DFT (r2SCAN) gives a Zn atom (bonded to 3 O; 3.31 Å from the defect) at an O vacancy (charge +2; the missing O was bonded to 1 In and 1 Ga; nearest metals In at 2.4 Å, Ga at 2.5 Å, In at 3.0 Å, Ga at 3.3 Å and Zn at 3.3 Å) in low-density amorphous InGaZnO4 (4.75 g/cm³) (remark: such values missed their lab check; a learned potential made the glass; includes a lasting rearrangement of the glass) a C_Q(⁶⁷Zn) of 48.2 MHz and a quadrupole asymmetry parameter η of 0.37.